Computed values

perovskite NaFeF3, (1 0 0) surface, 5.7 Å thick film by PBEsol => magnetic moment 0.80 μ_B/atom
YSb4Te7 [#164], Si substitutional on Sb (Si_Sb) (6-fold site), substituted fraction x = 1/12 by rVV10 (remark: doubtful) => density of states within about 0.4 eV of the Fermi energy 0.367 states/eV per atom
Fe8N, thin (101)-oriented layer, ca. 8 Å thick, outermost iron exchanged for manganese by PBEsol (remark: doubtful: the result may have an error that comes from the set-up or the analysis) => maximum spin magnetic moment on a single atom 2.804 Bohr magnetons
ordered AlP0.5As0.5 [#156] by r2SCAN+D4 => calculated width of the largest electronic gap close to EF 1.993 eV, calculated highest occupied to lowest unoccupied eigenvalue gap 1.993 eV